Calculations on Al<sub>2</sub>Cu<sub>2</sub>MgPd<sub>2</sub>Ti (P-4m2, no. 115) with r2SCAN yield a highest Cu NQR frequency of 3.55 MHz.
With r2SCAN, we obtain for SnTa<sub>3</sub> (P4/mmm, no. 123) (remark: metallic, and in good metals electrons carry most of the heat) a Pugh's ratio B/G of 3.69, a longitudinal speed of sound of 4.16 km s⁻¹, a transverse sound velocity of 1.86 km s⁻¹, an average acoustic velocity of 2.10 km s⁻¹, a T<sub>Debye</sub> of 236 K and a minimum lattice contribution to the thermal conductivity of 0.63 W m-1 K-1.
With r2SCAN, we obtain for AgPt<sub>4</sub>Sn<sub>3</sub>Sr<sub>2</sub> (P-4m2, no. 115) a CIELAB lightness L* of 78, a CIELAB a* of 0.00, a CIELAB b* (+ yellow, − blue) of 6 and a chroma (C*<sub>ab</sub>) of 6.
With r2SCAN, we obtain for Au<sub>2</sub>Mg<sub>4</sub>Y (P4<sub>2</sub>/mnm, no. 136) a minimum Mg–Au interatomic distance of 2.73 angstrom and a minimum Y–Au interatomic distance of 3.13 angstrom.
With r2SCAN, we obtain for Ba<sub>3</sub>O<sub>9</sub>ScTi<sub>2</sub> (P-3m1, no. 164) a R at λ = 450 nm of 16 %, a R at λ = 550 nm of 14 %, a R at λ = 633 nm of 13 % and a R at λ = 650 nm of 13 %.
Calculations on LiNb4O6 (Pmmm) with r2SCAN yield an average Bader volume per Li atom of 3.5 Å3, an average Bader volume per Nb atom of 12.3 Å3 and an average Bader volume per O atom of 14.2 Å3.
Calculations on AlB<sub>3</sub>Co<sub>10</sub> (Fm-3m, no. 225) with r2SCAN yield a plasma energy ħω_p of 2.49 eV, a Fermi-surface rms average of v<sub>F</sub> of 1.60 ×10⁵ m/s, a ρ<sub>0λ</sub> product of 18.7 ×10⁻¹⁶ Ω m² and a degree of spin polarization of the current of 67 %.
Calculations on CoMn<sub>2</sub>Zn (P4mm, no. 99) with r2SCAN yield a 3d-projected electron count per Mn site in the occupied bands of 5.7, a Mn 3d-band center vs. E<sub>F</sub> (occupied states) of -3.08 eV, a 3d-projected electron count per Co site in the occupied bands of 7.9, a Co 3d-band center vs. E<sub>F</sub> (occupied states) of -1.99 eV, a 3d-projected electron count per Zn site in the occupied bands of 9.9 and a Zn 3d-band center vs. E<sub>F</sub> (occupied states) of -7.47 eV.
With r2SCAN+rVV10, we obtain for FrAuH2 (R-3m) an average volume per atom of 23 Å³ per atom.
With r2SCAN+rVV10, we obtain for BiTeY<sub>3</sub> (Pnma, no. 62) an average volume per atom of 30 Å³ per atom.
With r2SCAN+rVV10, we obtain for C<sub>15</sub>H<sub>12</sub>BrN<sub>3</sub>O (P-1, no. 2) an average Bader volume per C atom of 9.9 Å3, an average Bader volume per H atom of 6.1 Å3, an average Bader volume per O atom of 17.3 Å3, an average Bader volume per N atom of 12.7 Å3 and an average Bader volume per Br atom of 33.7 Å3.
With r2SCAN+U+rVV10, we obtain for FeH2I5 (P21/m) a magnetic moment of 0.0 μ_B/atom.
With r2SCAN shifted to the HSE06 gap, we obtain for RbTh2(PO4)3 (C2/c) a threshold energy for direct absorption of 1 per micrometer of 7.12 eV, a calculated energy difference ΔE (absorption onset minus band gap) of 0.15 eV, a threshold energy for direct absorption of 10 per micrometer of 7.41 eV, a direct absorption coefficient at 589 nm of 0.00 per μm and an ideal solar cell efficiency η (thickness L = 0.5 μm, direct absorption) of 0.0 %.
Calculations on Mn2WO5 (C2/c) with r2SCAN+U yield a pressure derivative of the band gap of -33.4 meV/GPa, a calculated change in band gap per unit volumetric strain of 4.91 eV, a calculated volume deformation potential of the minimum direct band gap of 4.91 eV, a fractional change in magnetic moment per fractional change in volume of 0.12 and a bulk modulus B of 147 GPa.
With HSE06, we obtain for SrCeMoN4 (P21/m) a calculated direct band gap of 2.27 eV and a calculated E<sub>gap</sub> with SO coupling of 2.21 eV.
Calculations on C<sub>16</sub>H<sub>13</sub>ClO<sub>3</sub>S (P-1, no. 2) with r2SCAN+rVV10 yield a main component V<sub>zz</sub> of the EFG tensor at S of 1.03 ×10²¹ V/m², an EFG asymmetry parameter η at the S site of 0.29, a S quadrupolar coupling constant C<sub>Q</sub> (absolute value) of 1.72 MHz, a highest S NQR frequency of 0.874 MHz, a main component V<sub>zz</sub> of the EFG tensor at Cl of 35.1 ×10²¹ V/m² and an EFG asymmetry parameter η at the Cl site of 0.11.
With r2SCAN+U+rVV10, we obtain for Cl<sub>8</sub>Fe<sub>2</sub>LiNa (I-4m2, no. 119) an electron effective mass m<sub>n</sub>* (density of states) of 18 mₑ, an effective density of states in the conduction band at 300 K of 1.9e+21 cm⁻³, an energy separation to the next conduction band of the same spin of 0.00 eV, an E<sub>CBM</sub>(opposite spin) − E<sub>CBM</sub> of 0.09 eV, an effective mass of a hole (m*<sub>h</sub>) of 5.4 mₑ and a hole DOS effective mass of 11 mₑ.
With HSE06, we obtain for Ba3FeS5 (Pnma) a calculated spin-resolved band gap (one channel) of 2.61 eV.
Calculations on Ca<sub>2</sub>InZn<sub>2</sub> (Immm, no. 71) with r2SCAN yield a closest Zn–Zn contact distance of 2.50 angstrom, a minimum Zn–In interatomic distance of 2.77 angstrom and a minimum Ca–Zn interatomic distance of 3.21 angstrom.
With r2SCAN, we obtain for Y2MnFeSi2 (P-4m2) a single-crystal elastic constant C11 of 147 GPa, a single-crystal elastic constant C12 of 52.0 GPa, a single-crystal elastic constant C13 of 62.6 GPa, a single-crystal elastic constant C33 of 135 GPa, a single-crystal elastic constant C44 of 66.4 GPa and a single-crystal elastic constant C66 of 87.8 GPa.
With r2SCAN+rVV10, we obtain for C<sub>8</sub>H<sub>12</sub>N<sub>2</sub>O<sub>3</sub> (P2<sub>1</sub>, no. 4) a CBM effective mass of 1.60 mₑ.
With r2SCAN, we obtain for Cu<sub>6</sub>Pd (R-3m, no. 166) a R at λ = 450 nm of 60 %, a R at λ = 550 nm of 66 %, a R at λ = 633 nm of 70 % and a R at λ = 650 nm of 71 %.
With r2SCAN, we obtain for As<sub>2</sub>CPTi<sub>4</sub> (P-3m1, no. 164) a mean Bader charge on titanium atoms of 1.54 e, a mean Bader charge on carbon atoms of -2.00 e, a mean Bader charge on arsenic atoms of -1.27 e and a mean Bader charge on phosphorus atoms of -1.62 e.
With r2SCAN, we obtain for Ag<sub>7</sub>Au<sub>4</sub>Sb (C2/m, no. 12) an unscreened plasma energy of the conduction electrons of 6.04 eV, a minimum Drude plasma frequency over polarization directions of 5.66 eV, a localised surface plasmon Q factor (−ε<sub>1</sub>/ε<sub>2</sub>) for 633 nm light of 1.4, a solar absorptance of an opaque sample of 24 %, a VLT (10 nm film) of 33 % and a spectral width of the indefinite-permittivity range of 0.00 eV.